Simulation summary

Task: estimate the r2SCAN result for Ca<sub>2</sub>MgAg in Amm2.
Answer: R at λ = 450 nm 75 %, R at λ = 550 nm 78 %, R at λ = 633 nm 81 % and R at λ = 650 nm 81 %

Q: What does r2SCAN give for Mg3Rh4Bi in R-3m?
A: The mean Bader basin volume V<sub>Bader</sub> of Mg is 5.3 Å³, the mean Bader basin volume V<sub>Bader</sub> of Rh is 22.7 Å³ and the mean Bader basin volume V<sub>Bader</sub> of Bi is 18.9 Å³.

Task: estimate the r²SCAN+U+rVV10 result for CoCl<sub>2</sub>·6H<sub>2</sub>O in C2/m.
Answer: nearest-neighbour O–H distance 0.97 Å, nearest-neighbour Co–O distance 2.08 Å and nearest-neighbour H–Cl distance 2.12 Å

Q: What does r2SCAN give for La<sub>6</sub>Al<sub>2</sub>GeS<sub>14</sub> in P3?
A: The B/G is 1.96, the longitudinal speed of sound is 4.89 km/s, the shear wave velocity is 2.69 km/s, the mean sound velocity v<sub>m</sub> is 3.00 km/s, the Debye temp. is 311 K and the glass limit of κ<sub>lat</sub> is 0.69 W/mK.

Q: What does r2SCAN give for Sr<sub>2</sub>Zn<sub>5</sub>Si<sub>3</sub> in P4mm?
A: The Sr 4d PDOS at E<sub>F</sub> (states/eV/Sr atom) is 0.32, the Zn 3d PDOS at E<sub>F</sub> (states/eV/Zn atom) is 0.011 and the Si 3p PDOS at E<sub>F</sub> (states/eV/Si atom) is 0.34.

Q: What does r²SCAN + spin-orbit coupling give for Ta<sub>9</sub>O<sub>21</sub>(PO<sub>4</sub>) in I-4?
A: The SOC-induced valence-band spin splitting is 3 meV and the conduction-band spin splitting is 0.00 meV.

Task: estimate the r2SCAN result for NiCuZn2 in Cmmm.
Answer: magnitude of the Cu quadrupole coupling constant 12.5 MHz, highest Cu NQR frequency 6.46 MHz, main component V<sub>zz</sub> of the EFG tensor at Zn -2.37 ×10²¹ V/m², (V<sub>xx</sub> − V<sub>yy</sub>)/V<sub>zz</sub> at the Zn site 0.71, magnitude of the Zn quadrupole coupling constant 7.00 MHz and highest Zn NQR frequency 1.94 MHz

Task: estimate the r2SCAN result for TaSeS<sub>2</sub> in Pnma.
Answer: electronic DOS at the Fermi energy 0.17 per eV per atom

Task: estimate the r2SCAN result for TiPdCu4 in F-43m (remark: metallic, and in good metals electrons carry most of the heat).
Answer: B/G 2.44, longitudinal speed of sound 5.47 km/s, shear wave velocity 2.82 km/s, mean sound velocity v<sub>m</sub> 3.16 km/s, Debye temp. 402 K and glass limit of κ<sub>lat</sub> 1.1 W/mK

Task: estimate the r²SCAN+U+rVV10 result for Fe<sub>2</sub>HBr<sub>6</sub> in P-1.
Answer: conduction-band density-of-states effective mass 15 m0, N<sub>C</sub> (300 K) 1.4e+21 cm^-3, energy separation to the next conduction band of the same spin 0.00 eV, m<sub>h</sub>* 44 m0, hole density-of-states effective mass 10 m0 and effective valence band density of states (300 K) 8.1e+20 cm^-3

Q: What does r²SCAN+rVV10 give for FeNbTe<sub>4</sub> in Pmn2<sub>1</sub>?
A: The nearest-neighbour Fe–Te distance is 2.61 Å and the nearest-neighbour Nb–Te distance is 2.67 Å.

Q: What does r2SCAN give for Ti<sub>5</sub>Si<sub>3</sub> in P6<sub>3</sub>/mcm?
A: The average partial charge on titanium by Bader partitioning is 1.14 e and the average partial charge on silicon by Bader partitioning is -1.89 e.